Simulation summary

compound & symmetry & case & functional & mean Fermi velocity [×10⁵ m/s] \\
\hline
Hf$_{5}$Si$_{3}$ & #193 & geometry optimized at the r²SCAN level & r²SCAN with spin–orbit coupling & 4.10 \\